DFT results

Compound & Space group & System & Method & Result \\
\hline
(111) surface of rhodium strained by −1% and held at 135 °C under a pressure of 100 Pa & - & - & PBE & lowest swap energy with the first subsurface layer 0.00 eV; activation barrier for the O + H reaction 1.08 eV; log10 of the time to clean the surface in seconds -0.45 \\
Hg3PCl3 & P-3m1 & - & r2SCAN+rVV10 & volume 26.2 Å^3/atom \\
Ca3Au4 & R-3 & (11-20) surface, another cut & GGA-PBE & surface formation energy 0.68 J m-2 \\
InIrBa & P4/nmm & (001)-oriented surface & GGA-PBE & electron work function 2.19 eV \\